- gas-phase reaction InMe2(OiPr) + HF → InMeF(OiPr) + CH4: transition-state theory on PBE0-D3(BJ) (remark: not checked against measurements; the barrier from the reactants' complex may be much higher) log10 of the reaction frequency per molecule (s⁻¹) in 100 Pa of co-reactant at 200 °C 0.4, log10 of the reaction frequency per molecule (s⁻¹) in 100 Pa of co-reactant at 300 °C 0.8, log10 of the reaction frequency per molecule (s⁻¹) in 100 Pa of co-reactant at 400 °C 1.0
- gas-phase reaction Zr(MeCp)2Me(OMe) + H2O → Zr(MeCp)2Me(OH) + MeOH: transition-state theory on ωB97M(2)//PBE0-D3(BJ) (remark: not checked against measurements; the saddle lies below the separated products; the barrier from the reactants' complex may be much higher) log10 of the reaction frequency per molecule (s⁻¹) in 100 Pa of co-reactant at 200 °C -0.4, log10 of the reaction frequency per molecule (s⁻¹) in 100 Pa of co-reactant at 300 °C 0.0, log10 of the reaction frequency per molecule (s⁻¹) in 100 Pa of co-reactant at 400 °C 0.2
- gas-phase reaction InI3 + H2O → InI2(OH) + HI: transition-state theory on PBE0-D3(BJ)//ωB97M-V (remark: not checked against measurements; the saddle lies below the separated products; the barrier from the reactants' complex may be much higher) log10 of the reaction frequency per molecule (s⁻¹) in 100 Pa of co-reactant at 200 °C -5.8, log10 of the reaction frequency per molecule (s⁻¹) in 100 Pa of co-reactant at 300 °C -4.1, log10 of the reaction frequency per molecule (s⁻¹) in 100 Pa of co-reactant at 400 °C -3.0
- gas-phase reaction Ir(EtCp)(chd) + NH3 → Ir(NH2)(chd) + EtCpH, chd: 1,3-cyclohexadiene: transition-state theory on ωB97M-V//PBE0-D3(BJ) (remark: not checked against measurements; the saddle lies below the separated products; the barrier from the reactants' complex may be much higher) log10 of the reaction frequency per molecule (s⁻¹) in 100 Pa of co-reactant at 200 °C -17.8, log10 of the reaction frequency per molecule (s⁻¹) in 100 Pa of co-reactant at 300 °C -14.3, log10 of the reaction frequency per molecule (s⁻¹) in 100 Pa of co-reactant at 400 °C -11.9